Calculated properties

ordered InAs0.875P0.125 (space group F-43m), neutral arsenic-site vacancy (V_As), site 4a at 0 0 0, As-rich | r2SCAN+rVV10 | formation energy 2.65 eV
Cu7Ag (space group Fm-3m), neutral copper-site vacancy (V_Cu), site 24d at 0 0.25 0.25, Cu-rich | r2SCAN | formation energy 0.96 eV
Gd2S3-type Sc2O3, neutral oxygen-site vacancy (V_O), site 4c at 0.36 0.25 0.56, O-rich | r2SCAN | formation energy 5.94 eV
Sc3Mn2Ga9 (space group Immm), neutral manganese-site vacancy (V_Mn), Mn-rich | r2SCAN | formation energy 0.74 eV